Calculated properties

SrNi5P2 [Immm], compare: mixture | RPBE against the same mixture relaxed again | RPBE formation energy with respect to the mixture of competing phases 9 meV atom⁻¹